First-principles data

formula	space group	case	theory	remark	E_f − E_f,min for Ag sites, Ni-rich limit bounded by zero native defect formation energy [eV]	E_f − E_f,min for Ag sites, Al-rich limit bounded by zero native defect formation energy [eV]	relative formation energy of Ag (most stable site = 0) at chemical potentials midway between the two limits [eV]
NiAl	Pm-3m	Ag on Al's site	PBEsol	not checked against measurements	0.00	0.93	0.00